| compound | symmetry | method | elastic shear modulus [GPa] | Young's modulus (Y) [GPa] |
|---|---|---|---|---|
| CdSnSbAs | I2_12_12_1 | r²SCAN+rVV10 | 22 | 57 |
| Co2As2O5 | Pccn | r²SCAN+U | 42 | 109 |
| Ca2Pd2Ga | Fdd2 | r2SCAN | 26 | 69 |
| Al7ZrTa16O48 | Fmmm | r2SCAN | 122 | 316 |
| Mn12Ge5 | R32 | r2SCAN | 41 | 103 |
| Sc3Cd2In | P-3m1 | r²SCAN+rVV10 | 35 | 91 |
| CaCdSeS | P3m1 | r²SCAN+rVV10 | 11 | 31 |
| Cu9Ag | Pmmm | r2SCAN | 49 | 132 |
| MnP-type iridium monosilicide | - | LDA | 92 | 244 |
| SrRh4Sb2 | P4_2/mnm | r2SCAN | 56 | 148 |
| In16BiAs15 | I-43m | r²SCAN+rVV10 | 27 | 71 |
| Rb3Se5 | P1 | r²SCAN+rVV10 | 5 | 13 |